Computed values

Formula	Theory	First-neighbor distance to Cu at the foot of the step [Å]	Bader partial charge at the base of the step [e]	Hirshfeld local magnetic moment magnitude at the bottom of the step [μ_B]
one Mg adatom at the A step of Cu(111), the step with a square microfacet	r2SCAN+rVV10	2.56	1.32	0.00